1. Co2PdNi3 (space group P3m1): PET-OMat-S (machine-learned potential) G_VRH 89.37 GPa, Hill Young's modulus EH 231.1 GPa, elastic stiffness coefficient c11 335.7 GPa, elastic stiffness coefficient c12 131.0 GPa, elastic stiffness coefficient c13 98.00 GPa, elastic stiffness coefficient c33 347.5 GPa
2. CuPt-ordered GaP0.5As0.5: DFT-PBEsol G_VRH 48.10 GPa, Hill Young's modulus EH 119.4 GPa, elastic stiffness coefficient c11 149.4 GPa, elastic stiffness coefficient c12 45.15 GPa, elastic stiffness coefficient c13 36.02 GPa
3. BiKF4 (space group Cmmm, #65): DFT-PBEsol G_VRH 9.23 GPa, Hill Young's modulus EH 25.09 GPa
4. Pt3Ir5Si8 (space group Cm): PET-OMat-S (machine-learned potential) G_VRH 82.80 GPa, Hill Young's modulus EH 217.9 GPa
5. AlScPAs (space group Pmn21, #31): PET-OMat-S (machine-learned potential) G_VRH 24.00 GPa, Hill Young's modulus EH 63.85 GPa, Poisson's ratio (Voigt–Reuss–Hill average) 0.330, aggregate compressional wave velocity VP 5.439 km s⁻¹, polycrystalline transverse sound velocity 2.737 km s⁻¹, Debye temperature from elastic wave velocities 321.1 K
6. KAsGeO (space group R3m, #160): MACE-MPA-0 (machine-learned potential) (remark: doubtful: it relaxed to a cell whose proportions differ from the given one's by over 8%) G_VRH 3.33 GPa, Hill Young's modulus EH 9.15 GPa, elastic stiffness coefficient c11 18.20 GPa, elastic stiffness coefficient c12 4.34 GPa, elastic stiffness coefficient c13 8.14 GPa, elastic stiffness coefficient c33 38.70 GPa
7. Zn2PCl (space group P3m1, #156): PBEsol+D3(BJ) G_VRH 19.44 GPa, Hill Young's modulus EH 52.76 GPa, elastic stiffness coefficient c11 113.3 GPa, elastic stiffness coefficient c12 73.21 GPa, elastic stiffness coefficient c13 31.52 GPa, elastic stiffness coefficient c33 79.87 GPa
8. LiInS2 (space group R3m): PET-OMat-S (machine-learned potential) G_VRH 15.17 GPa, Hill Young's modulus EH 39.32 GPa, elastic stiffness coefficient c11 69.07 GPa, elastic stiffness coefficient c12 29.65 GPa, elastic stiffness coefficient c13 14.34 GPa, elastic stiffness coefficient c33 45.30 GPa
9. spinel TiS2: DFT-PBEsol G_VRH 31.38 GPa, Hill Young's modulus EH 78.59 GPa, elastic stiffness coefficient c11 82.88 GPa, elastic stiffness coefficient c12 37.94 GPa, elastic stiffness coefficient c44 39.24 GPa, Poisson's ratio (Voigt–Reuss–Hill average) 0.253
10. Cd7S2Se5 (space group R-3m, #166): MACE-MPA-0 (machine-learned potential) G_VRH 27.20 GPa, Hill Young's modulus EH 71.03 GPa, elastic stiffness coefficient c11 95.41 GPa, elastic stiffness coefficient c12 42.33 GPa, elastic stiffness coefficient c13 44.12 GPa, elastic stiffness coefficient c33 95.58 GPa
11. NbCrC2 (space group P-6m2, #187): PET-OMat-S (machine-learned potential) G_VRH 188.9 GPa, Hill Young's modulus EH 465.1 GPa, elastic stiffness coefficient c11 499.1 GPa, elastic stiffness coefficient c12 151.0 GPa, elastic stiffness coefficient c13 149.6 GPa, elastic stiffness coefficient c33 733.3 GPa
12. Ga3P2As (space group P3m1, #156): DFT-PBE G_VRH 47.41 GPa, Hill Young's modulus EH 116.2 GPa, elastic stiffness coefficient c11 141.0 GPa, elastic stiffness coefficient c12 38.89 GPa, elastic stiffness coefficient c13 30.88 GPa
13. Re3TaS4Te4 (space group R3m, #160): PET-MAD-S 1.6 (machine-learned potential) G_VRH 28.45 GPa, Hill Young's modulus EH 74.69 GPa, elastic stiffness coefficient c11 120.5 GPa, elastic stiffness coefficient c12 56.34 GPa, elastic stiffness coefficient c13 37.54 GPa, elastic stiffness coefficient c33 100.5 GPa
14. Ni3Ag2Cu (space group P3m1): PET-OMat-S (machine-learned potential) G_VRH 45.86 GPa, Hill Young's modulus EH 123.9 GPa, elastic stiffness coefficient c11 212.3 GPa, elastic stiffness coefficient c12 120.7 GPa, elastic stiffness coefficient c13 89.80 GPa, elastic stiffness coefficient c33 225.8 GPa
15. PdCoHfSi2 (space group Cmme, #67): PET-OMat-S (machine-learned potential) G_VRH 70.91 GPa, Hill Young's modulus EH 186.8 GPa, Poisson's ratio (Voigt–Reuss–Hill average) 0.317, aggregate compressional wave velocity VP 5.388 km s⁻¹, polycrystalline transverse sound velocity 2.790 km s⁻¹, Debye temperature from elastic wave velocities 380.6 K
16. SiGe (space group Imm2), on the lattice of SiSn: GFN1-xTB (tight binding) G_VRH 23.09 GPa, Hill Young's modulus EH 60.22 GPa, Poisson's ratio (Voigt–Reuss–Hill average) 0.304, aggregate compressional wave velocity VP 5.303 km s⁻¹, polycrystalline transverse sound velocity 2.813 km s⁻¹, Debye temperature from elastic wave velocities 305.8 K
17. IrTaBa2O6 (space group P4/mmm, #123): MACE-MPA-0 (machine-learned potential) G_VRH 72.44 GPa, Hill Young's modulus EH 188.7 GPa, elastic stiffness coefficient c11 257.3 GPa, elastic stiffness coefficient c12 106.8 GPa, elastic stiffness coefficient c13 109.9 GPa, elastic stiffness coefficient c33 266.7 GPa
18. BaCrO3 (space group Pm-3m), on the lattice of BaMoO3: PET-OMat-S (machine-learned potential) G_VRH 37.22 GPa, Hill Young's modulus EH 91.57 GPa, elastic stiffness coefficient c11 74.25 GPa, elastic stiffness coefficient c12 47.72 GPa, elastic stiffness coefficient c44 71.92 GPa, Poisson's ratio (Voigt–Reuss–Hill average) 0.230
19. La2AlLuO6 (space group Pm): SevenNet-0 (machine-learned potential) G_VRH 38.28 GPa, Hill Young's modulus EH 101.6 GPa, Poisson's ratio (Voigt–Reuss–Hill average) 0.327, aggregate compressional wave velocity VP 5.095 km s⁻¹, polycrystalline transverse sound velocity 2.586 km s⁻¹, Debye temperature from elastic wave velocities 337.6 K
20. Pb3Ge7 (space group Cm, #8): PET-MAD-S 1.6 (machine-learned potential) G_VRH 23.18 GPa, Hill Young's modulus EH 59.98 GPa, Poisson's ratio (Voigt–Reuss–Hill average) 0.294, aggregate compressional wave velocity VP 3.444 km s⁻¹, polycrystalline transverse sound velocity 1.862 km s⁻¹, Debye temperature from elastic wave velocities 203.6 K
21. Ta2In3 (space group P4/m): PET-OMat-S (machine-learned potential) G_VRH 34.62 GPa, Hill Young's modulus EH 93.51 GPa, elastic stiffness coefficient c11 153.0 GPa, elastic stiffness coefficient c12 97.56 GPa, elastic stiffness coefficient c13 68.34 GPa, elastic stiffness coefficient c33 165.7 GPa
22. ordered Cd0.5Hg0.5Te (space group P-4m2, #115): PBE+D3(BJ) G_VRH 11.83 GPa, Hill Young's modulus EH 32.29 GPa, elastic stiffness coefficient c11 59.67 GPa, elastic stiffness coefficient c12 24.56 GPa, elastic stiffness coefficient c13 35.13 GPa, elastic stiffness coefficient c33 48.10 GPa
23. Mn2CuZn (space group P4/mmm): SevenNet-0 (machine-learned potential) G_VRH 32.03 GPa, Hill Young's modulus EH 82.96 GPa, highest Γ-point phonon frequency of the simulation cell 221.5 1/cm
24. Bi2Tl (space group P6/mmm, #191): PET-OMAD-S (machine-learned potential) G_VRH 9.96 GPa, Hill Young's modulus EH 27.82 GPa, elastic stiffness coefficient c11 62.03 GPa, elastic stiffness coefficient c12 49.13 GPa, elastic stiffness coefficient c13 24.65 GPa, elastic stiffness coefficient c33 82.12 GPa
25. MnMoP2 (space group P-3m1, #164): PET-OMat-S (machine-learned potential) G_VRH 105.5 GPa, Hill Young's modulus EH 260.7 GPa, elastic stiffness coefficient c11 218.7 GPa, elastic stiffness coefficient c12 83.43 GPa, elastic stiffness coefficient c13 157.6 GPa, elastic stiffness coefficient c33 370.8 GPa
26. Ti2AgCu (space group P4mm): MACE-MPA-0 (machine-learned potential) G_VRH 38.67 GPa, Hill Young's modulus EH 103.7 GPa, elastic stiffness coefficient c11 159.4 GPa, elastic stiffness coefficient c12 104.0 GPa, elastic stiffness coefficient c13 102.8 GPa, elastic stiffness coefficient c33 101.7 GPa
27. PdTi2ZrSi4 (space group Pm, #6): PET-OMat-S (machine-learned potential) G_VRH 52.99 GPa, Hill Young's modulus EH 140.5 GPa
28. MnFeCo3Ni3 (space group R-3m): MEAM (force field) G_VRH 82.65 GPa, Hill Young's modulus EH 218.4 GPa, elastic stiffness coefficient c11 329.7 GPa, elastic stiffness coefficient c12 146.0 GPa, elastic stiffness coefficient c13 138.8 GPa, elastic stiffness coefficient c33 328.1 GPa
29. ScGaAl2N4 (space group Pm): MACE-MPA-0 (machine-learned potential) G_VRH 80.53 GPa, Hill Young's modulus EH 207.0 GPa, Poisson's ratio (Voigt–Reuss–Hill average) 0.285, aggregate compressional wave velocity VP 8.243 km s⁻¹, polycrystalline transverse sound velocity 4.518 km s⁻¹, Debye temperature from elastic wave velocities 658.4 K
30. PbSi7C8 (space group P3m1, #156): SevenNet-0 (machine-learned potential) G_VRH 102.3 GPa, Hill Young's modulus EH 257.2 GPa, elastic stiffness coefficient c11 319.5 GPa, elastic stiffness coefficient c12 116.8 GPa, elastic stiffness coefficient c13 88.05 GPa, elastic stiffness coefficient c33 368.2 GPa
31. Al2Ga6PAs7 (space group P3m1, #156): GFN1-xTB (tight binding) G_VRH 29.40 GPa, Hill Young's modulus EH 74.95 GPa, elastic stiffness coefficient c11 101.5 GPa, elastic stiffness coefficient c12 39.42 GPa, elastic stiffness coefficient c13 24.50 GPa, elastic stiffness coefficient c33 119.1 GPa
32. TaScBa2O6 (space group Amm2, #38): MACE-MPA-0 (machine-learned potential) G_VRH 77.46 GPa, Hill Young's modulus EH 192.5 GPa, Poisson's ratio (Voigt–Reuss–Hill average) 0.243, aggregate compressional wave velocity VP 5.791 km s⁻¹, polycrystalline transverse sound velocity 3.375 km s⁻¹, Debye temperature from elastic wave velocities 456.4 K